First-principles data

Crystal & Space group & Case & Theory & Remark & Result \\
\hline
MgPb₂S₂Se & #156 & (112̄0) surface plane, film thickness 6.1 Å & HSE03 & - & calculated band gap 1.21 eV \\
K₄MnBr₆ & #167 & - & vdW-DF2 & - & largest spin moment on one atom 4.382 μB \\
MgTiAu₄ & #65 & (010) surface plane, film thickness 4.3 Å & WC & doubtful: it includes the strain energy of another functional's geometry & surface energy 1.81 J/m2 \\
Co₂Pd & #189 & (101̄0) surface plane, film thickness 7.8 Å & HSE & doubtful: the cells may be in different spin or electronic states, so their differences needn't come from the stated change & magnetic moment 1.42 μB/atom \\
SnGe₃Si & #8 & - & HSE & - & density of states within about 0.4 eV of the Fermi level 0.024 states/eV per atom \\
RhPt₈Pd₂ & #12 & (001) surface plane, film thickness 17.8 Å & optPBE-vdW & doubtful: it includes the strain energy of another functional's geometry & surface energy 1.89 J/m2 \\
Sr2CoPtO6 & - & (100) film, about 8 Å thick, with Se for the outermost O & r²SCAN & - & density of states within about 0.2 eV of the Fermi level 0.287 states/eV per atom; spin polarisation near the Fermi level -42.07 %; largest spin moment on one atom 2.639 μB \\
CuSnSb & #216 & (110) surface plane, film thickness 4.6 Å & r²SCAN & - & work function 4.51 eV \\